DFT results

Within PBEsol on HSE06 geometries, the model's 10 Si atoms bonded to four Si in the Si0.5Ge0.5 in a stack of HfO$_{2}$/SiO$_{2}$ on strained Si$_{0.5}$Ge$_{0.5}$(001) with the in-plane lattice constant of Si (remark: atoms' shifts narrowly missed their lab check; one small model of the interface; the alloy is an ordered stand-in; the frozen core made Si's shifts 12% too large in test molecules) is found to have a mean initial-state Si 2p binding energy shift relative to the average in the Si$_{0.5}$Ge$_{0.5}$ interior of -0.12 eV, a minimum silicon 2p binding energy shift excluding final-state effects, measured from the average line inside the Si$_{0.5}$Ge$_{0.5}$ of -0.39 eV and a maximum Si 2p BE shift in the initial-state approximation, referenced to the mean BE inside the Si$_{0.5}$Ge$_{0.5}$ of -0.02 eV. The model's 21 Si atoms bonded to two Ge and two Si in the Si0.75Ge0.25 in a stack of nitrided SiO2 on Si0.75Ge0.25(110) strained to Si was studied in PBEsol on HSE06 geometries (remark: atoms' shifts narrowly missed their lab check; one small model of the interface; the frozen core made Si's shifts 12% too large in test molecules), where its mean initial-state Si 2p binding energy shift relative to the average in the Si$_{0.75}$Ge$_{0.25}$ interior equals -0.01 eV, its minimum silicon 2p binding energy shift excluding final-state effects, measured from the average line inside the Si$_{0.75}$Ge$_{0.25}$ equals -0.20 eV and its maximum Si 2p BE shift in the initial-state approximation, referenced to the mean BE inside the Si$_{0.75}$Ge$_{0.25}$ equals 0.12 eV. Within PBEsol on HSE06 geometries, the model's 2 Si atoms bonded to three C and one H in the 4H-SiC in a stack of 4H-SiC(0001)/Al$_{2}$O$_{3}$ interface structure (remark: atoms' shifts narrowly missed their lab check; one small model of the interface; the frozen core made Si's shifts 12% too large in test molecules) is found to have a mean initial-state Si 2p binding-energy shift (relative to the mean line inside the 4H-SiC) of -0.34 eV, a lowest initial-state Si 2p binding-energy shift (relative to the mean line inside the 4H-SiC) of -0.35 eV and a highest initial-state Si 2p binding-energy shift (relative to the mean line inside the 4H-SiC) of -0.34 eV. The model's 2 Si atoms bonded to two O, one N and one Si in the Si in a stack of Si$_{4}$O$_{5}$N$_{2}$ on (001)-oriented Si was studied in PBEsol on HSE06 geometries (remark: atoms' shifts narrowly missed their lab check; one small model of the interface; the frozen core made Si's shifts 12% too large in test molecules), where its average initial-state Si 2p core-level binding energy shift with respect to the mean line position within the silicon equals 0.77 eV, its lowest value of the initial-state Si 2p core-level shift (CLS) with the mean line inside the Si taken as zero equals 0.56 eV and its maximum initial-state contribution to the Si 2p binding-energy shift relative to the average line in the Si interior equals 0.98 eV. The model's 2 Si atoms bonded to three O and one N in the amorphous SiO2 on the channel's upper face in a stack of HfO$_{2}$/nitrided-SiO$_{2}$ gate stack on Si(001) was studied in PBEsol on HSE06 geometries (remark: atoms' shifts narrowly missed their lab check; one small model of the interface; the frozen core made Si's shifts 12% too large in test molecules; includes this model's interface dipole), where its average initial-state Si 2p core-level binding energy shift with respect to the mean line position within the silicon equals 0.97 eV, its lowest value of the initial-state Si 2p core-level shift (CLS) with the mean line inside the Si taken as zero equals 0.55 eV and its maximum initial-state contribution to the Si 2p binding-energy shift relative to the average line in the Si interior equals 1.38 eV. The model's 10 Si atoms bonded to three C and one N in the 4H-SiC in a stack of nitrided SiO$_{2}$ film on the polar 4H-SiC surfaces was studied in PBEsol on HSE06 geometries (remark: atoms' shifts narrowly missed their lab check; one small model of the interface; the frozen core made Si's shifts 12% too large in test molecules), where its mean initial-state Si 2p binding-energy shift (relative to the mean line inside the 4H-SiC) equals 0.36 eV, its lowest initial-state Si 2p binding-energy shift (relative to the mean line inside the 4H-SiC) equals 0.08 eV and its highest initial-state Si 2p binding-energy shift (relative to the mean line inside the 4H-SiC) equals 0.78 eV. The model's 10 Si atoms bonded to two O and two Si in the Si in a stack of SiO2 on Si(001) (model 3) was studied in PBEsol on HSE06 geometries (remark: atoms' shifts narrowly missed their lab check; one small model of the interface; the frozen core made Si's shifts 12% too large in test molecules), where its average initial-state Si 2p core-level binding energy shift with respect to the mean line position within the silicon equals 0.96 eV, its lowest value of the initial-state Si 2p core-level shift (CLS) with the mean line inside the Si taken as zero equals 0.57 eV and its maximum initial-state contribution to the Si 2p binding-energy shift relative to the average line in the Si interior equals 1.22 eV.